non-crystalline SiO₂ carrying 4.1 OH per nm² of surface, C atom (in C3H7Cl2Si; bonded to 3 H and C) of the adsorbed product of the step O-H* + Si(nPr)Cl3 → O-Si(nPr)Cl2* + HCl, coverage 0.69 per nm² by PBEsol ΔSCF on r2SCAN+rVV10 geometries (remark: not checked against measurements; one small patch, and a learned potential made the glass; the surface is metastable, as it has a lower form; the product may have lower forms) -> core-level C 1s binding-energy shift (relative to C bonded to 3 H and C in gaseous Si(nPr)Cl3) -0.74 eV
bare Ru(0001), C atom (in C2H5N; bonded to 3 H and N) of the adsorbed product of the step NMe2* → MeN=CH2* + H* (earlier: NMe2 is adsorbed alone), coverage 0.99 per nm² by RPBE ΔSCF on r2SCAN+rVV10 geometries (remark: not checked against measurements; the product may have lower forms) -> core-level C 1s binding-energy shift (relative to C bonded to 3 H and N in gaseous HNMe2, after adding the adsorbate-free surface's work function) -1.52 eV
Cl/Si(100)-(2×1) (1 ML, one Cl per dimer atom), C atom (in C2H4O; bonded to 3 H and C) of reacted MeCHO (inserted into a surface Si-Si bond), coverage 0.85 per nm² by HSE06 ΔSCF on r2SCAN+rVV10 geometries (remark: not checked against measurements; other products may be lower) -> core-level C 1s binding-energy shift (relative to C bonded to 3 H and C in gaseous MeCHO) -1.58 eV
bare Cu(111), C atom (bonded to 3 F, and to Cu of the surface) of intact adsorbed CF3, coverage 1.14 per nm² by PBEsol ΔSCF on r2SCAN+rVV10 geometries (remark: not checked against measurements) -> C 1s BE shift from C with 4 bonded H neighbors in CH₄ vapor (WF of the adsorbate-free surface added) 3.12 eV
clean (0001) surface of cobalt, C atom (in CH3; bonded to 3 H, and to 3 Co of the surface; one of 2 alike) of reacted GaMe3 (split into CH3Ga (on Co) and 2 × CH3 (on Co)), coverage 1.19 per nm² by RPBE ΔSCF on r2SCAN+rVV10 geometries (remark: not checked against measurements; other products may be lower) -> C 1s core-level shift relative to C bonded to 3 H and Ga in gas-phase GaMe3, with the work function of the adsorbate-free surface added -0.83 eV
clean (111) surface of iridium, C atom (in CH3; bonded to 3 H, and to Ir of the surface) of the adsorbed product of the step NMe2* → NMe* + CH3* (earlier: NMe2 is adsorbed alone), coverage 0.98 per nm² by RPBE ΔSCF on r2SCAN+rVV10 geometries (remark: not checked against measurements; the product may have lower forms) -> core-level C 1s binding-energy shift (relative to C bonded to 3 H and N in gaseous HNMe2, after adding the adsorbate-free surface's work function) -3.17 eV
4H-SiC with SiO₂ films on its polar faces, C atom (bonded to 1 C at 1.73 Å and 4 Si at 1.88 to 1.92 Å; 2.7 Å from the defect's centre; 1.4 Å into the 4H-SiC from the interface at the Si face (0001) of 4H-SiC) at interstitial H (charge +1; 0.6 Å into the amorphous SiO2 from the interface at the Si face (0001) of 4H-SiC) in a stack by HSE06 ΔSCF (remark: atoms' shifts narrowly missed their lab check; one small model of the interface) -> E_B(C 1s) − ⟨E_B⟩(C 1s inside defect-free 4H-SiC) 1.50 eV
hydroxylated α-Al2O3(0001), with 15.3 bridging OH per nm², C atom (bonded to 3 H and Al; one of 2 alike) of intact adsorbed AlHMe2, coverage 0.73 per nm² by r2SCAN ΔSCF on r2SCAN+rVV10 geometries (remark: not checked against measurements) -> core-level C 1s binding-energy shift (relative to C bonded to 3 H and Al in gaseous AlHMe2) -2.04 eV, initial-state part of the C 1s shift (relative to C bonded to 3 H and Al in gaseous AlHMe2) -1.09 eV, final-state (screening) part of the C 1s shift (relative to C bonded to 3 H and Al in gaseous AlHMe2) -0.95 eV
bare Mo(110), C atom (in CH3; bonded to 3 H, and to 3 Mo of the surface) of the adsorbed product of the step AlMe3 → AlMe2* + Me*, coverage 0.89 per nm² by r2SCAN ΔSCF on r2SCAN+rVV10 geometries (remark: not checked against measurements; the product may have lower forms) -> chemical shift of the carbon 1s binding energy relative to carbon bound to 3 H and Al in vapour-phase trimethylaluminium, after adding the work function that the surface has before adsorption -0.57 eV, initial-state part of the C 1s shift (relative to C bonded to 3 H and Al in gaseous AlMe3, after adding the adsorbate-free surface's work function) 2.64 eV, final-state (screening) part of the C 1s shift (relative to C bonded to 3 H and Al in gaseous AlMe3, after adding the adsorbate-free surface's work function) -3.21 eV
bare C54-TiSi2(001), C atom (bonded to 3 H and C; one of 2 alike) of intact adsorbed iPrOH, coverage 0.64 per nm² by RPBE ΔSCF on r2SCAN+rVV10 geometries (remark: not checked against measurements; the thin slab distorts; the surface is metastable, as it has a lower form; the hole is probably overscreened in this small cell) -> core-level C 1s binding-energy shift (relative to C bonded to 3 H and C in gaseous iPrOH, after adding the adsorbate-free surface's work function) -0.92 eV
bare TiN (100) substrate, C atom (bonded to H, 2 C and Pt) of intact adsorbed Pt(MeCp)Me3, coverage 0.86 per nm² by PBEsol ΔSCF on r2SCAN+rVV10 geometries (remark: not checked against measurements; partly dissociated, with a bond stretched by over 18%) -> core-level C 1s binding-energy shift (relative to C bonded to H, 2 C and Pt in gaseous Pt(MeCp)Me3, 1.41, 1.43 and 2.33 Å from its heavy neighbours, after adding the adsorbate-free surface's work function) -2.99 eV
bare monoclinic-phase HfO₂ (1̄11) substrate, C atom (in C4H12NSi; bonded to 3 H and C; one of 3 alike) of reacted SiH2(NHtBu)2 (split into C4H12NSi (on Hf and O) and C4H10N (on Hf)), coverage 0.76 per nm² by r2SCAN ΔSCF on r2SCAN+rVV10 geometries (remark: not checked against measurements; other products may be lower) -> core-level C 1s binding-energy shift (relative to C bonded to 3 H and C in gaseous SiH2(NHtBu)2) 0.29 eV, initial-state part of the C 1s shift (relative to C bonded to 3 H and C in gaseous SiH2(NHtBu)2) 1.41 eV, final-state (screening) part of the C 1s shift (relative to C bonded to 3 H and C in gaseous SiH2(NHtBu)2) -1.12 eV
bare RuAl (110) substrate, C atom (bonded to 3 H and O; C-O 1.40 Å) of intact adsorbed Ti(OMe)4, coverage 1.00 per nm² by PBEsol ΔSCF on r2SCAN+rVV10 geometries (remark: not checked against measurements) -> core-level C 1s binding-energy shift (relative to C bonded to 3 H and O in gaseous Ti(OMe)4, after adding the adsorbate-free surface's work function) -1.33 eV
amorphous Si₃N₄ with NH₂ and NH surface densities of 4.3 and 4.3 nm⁻², respectively, C atom (in C5HF6O2, which has no bond to the surface; bonded to H and 2 C) of reacted hexafluoroacetylacetone (enol) (split into C5HF6O2 (with no bond to the surface) and H (on N)), coverage 0.86 per nm² by PBEsol ΔSCF on r2SCAN+rVV10 geometries (remark: not checked against measurements; one small patch, and a learned potential made the glass; the surface is metastable, as it has a lower form; other products may be lower) -> ΔE_B(C 1s) relative to C bound to H and 2 C in gaseous H(hfac) -3.34 eV
bare amorphous InGaZnO4, C atom (in C2H5Zn; bonded to 2 H, C and Zn) of reacted ZnEt2 (split into C2H5Zn (on O) and C2H5 (on In)), coverage 0.86 per nm² by PBEsol ΔSCF on r2SCAN+rVV10 geometries (remark: not checked against measurements; one small patch, and a learned potential made the glass; other products may be lower) -> core-level C 1s binding-energy shift (relative to C bonded to 2 H, C and Zn in gaseous ZnEt2) -0.67 eV
clean (111) surface of rhodium, C atom (in C2H5; bonded to 2 H and C, and to 2 Rh of the surface) of reacted ZnEt2 (split into C2H5Zn (on Rh) and C2H5 (on Rh)), coverage 1.01 per nm² by r2SCAN ΔSCF on r2SCAN+rVV10 geometries (remark: not checked against measurements; other products may be lower) -> core-level C 1s binding-energy shift (relative to C bonded to 2 H, C and Zn in gaseous ZnEt2, after adding the adsorbate-free surface's work function) -0.46 eV, initial-state part of the C 1s shift (relative to C bonded to 2 H, C and Zn in gaseous ZnEt2, after adding the adsorbate-free surface's work function) 2.61 eV, final-state (screening) part of the C 1s shift (relative to C bonded to 2 H, C and Zn in gaseous ZnEt2, after adding the adsorbate-free surface's work function) -3.07 eV
bare CoSi2(111), ending in a Si-Co-Si trilayer, C atom (bonded to 3 H and C; one of 4 alike) of intact adsorbed Hf(NEtMe)4, coverage 0.91 per nm² by RPBE ΔSCF on r2SCAN+rVV10 geometries (remark: not checked against measurements; the hole is probably overscreened in this small cell) -> core-level C 1s binding-energy shift (relative to C bonded to 3 H and C in gaseous Hf(NEtMe)4, after adding the adsorbate-free surface's work function) 0.45 eV
(111) facet of Y₂O₃ in the bixbyite structure, hydroxylated to 3.1 bridging OH per nm², C atom (in C3H9Si; bonded to 3 H and Si; one of 3 alike) of the adsorbed product of the step O-H* + SiMe3(NMe2) → O-SiMe3* + HNMe2, coverage 0.52 per nm² by HSE06 ΔSCF on r2SCAN+rVV10 geometries (remark: not checked against measurements; the product may have lower forms) -> ΔE_B(C 1s) relative to C bound to one Si and 3 H in gaseous (CH3)3SiN(CH3)2 -0.90 eV
Si2N2O (space group Cmc21), C on N's site next to interstitial H, charge 0, atom: C with 1 H at 1.11 Å and 3 Si at 1.82 to 1.83 Å, part of the defect by r2SCAN ΔSCF (remark: such values missed their lab check) -> C 1s binding energy minus that of carbon substituting for nitrogen in charge state -1 2.88 eV, initial-state C 1s binding-energy shift with respect to the C_N defect with charge -1 2.53 eV, final-state contribution to the C 1s core-level shift relative to C on the N site in charge state -1 0.35 eV
clean anatase TiO₂(101), C atom (in C5HF6O2; bonded to O and 2 C; one of 2 alike) of reacted hexafluoroacetylacetone (enol) (split into C5HF6O2 (on Ti) and H (on O)), coverage 0.86 per nm² by r2SCAN ΔSCF on r2SCAN+rVV10 geometries (remark: not checked against measurements; other products may be lower; less sure, as electrons probably drifted into a level that the hole pulls down) -> C 1s binding energy shift relative to C bonded to O and 2 C in gas-phase Hhfac (heavy-atom neighbors at 1.31, 1.36 and 1.52 Å) -1.42 eV, final-state (screening) part of the C 1s shift (relative to C bonded to O and 2 C in gaseous Hhfac, 1.31, 1.36 and 1.52 Å from its heavy neighbours) -1.47 eV
bare, unpassivated NiSi(010) (space group No. 62, Pnma setting, b shortest), C atom (bonded to 3 H and C; one of 2 alike) of intact adsorbed HNEt2, coverage 0.89 per nm² by PBEsol ΔSCF on r2SCAN+rVV10 geometries (remark: not checked against measurements; the thin slab distorts; the surface is metastable, as it has a lower form; the hole is probably overscreened in this small cell) -> core-level C 1s binding-energy shift (relative to C bonded to 3 H and C in gaseous HNEt2, after adding the adsorbate-free surface's work function) -0.48 eV